DFT results

NaSbO₂ (sodium metaantimonite) (Pca2₁, #29) by r2SCAN+rVV10 => formation energy -1.65 eV per atom
Cd₆Cs₆Te₁₁ (Pmc2₁, #26) by r2SCAN+rVV10 => formation energy -0.86 eV per atom
Ti3Co2Cu2Sb4 (R-3m) by DFT-r2SCAN => formation energy -0.39 eV per atom
CdTaNbO6 (P3) by DFT-r2SCAN => formation energy -2.64 eV per atom
WSrON₂ (Cc, #9) by rev-vdW-DF2 => formation energy -1.58 eV per atom
Sc2CoRh (P4/mmm) by DFT-r2SCAN => formation energy -0.69 eV per atom
PdRhMgSb (P4/nmm, #129) by DFT-r2SCAN => formation energy -0.55 eV per atom
Cd₃Si₆As₈ (P4₃32, #212) by r2SCAN+rVV10 => formation energy -0.15 eV per atom
In4GaP5 (I-4m2) by DFT-HSE06 => formation energy -0.36 eV per atom
Ru₂SrAs₂ (I4/mmm, #139) by DFT-r2SCAN => formation energy -0.77 eV per atom
Ta2O5 (C2/m) by DFT-HSE06 => formation energy -2.94 eV per atom [expt.: Ta2O5 (β, orthorhombic): formation enthalpy -2047.3 kJ/mol]
Be₂ZnSe₃ (I4̄m2, #119) by r2SCAN+rVV10 => formation energy -0.88 eV per atom
Nb₂Ac₂O₇ (Fd3̄m, #227) by DFT-r2SCAN => formation energy -3.21 eV per atom
NbNOF₆ (I2₁3, #199) by r2SCAN+rVV10 => formation energy -2.48 eV per atom
W12O32N (Amm2) by DFT-r2SCAN => formation energy -2.20 eV per atom
C₄H₄BBr (P2₁2₁2, #18) by r2SCAN+D4 => formation energy 0.10 eV per atom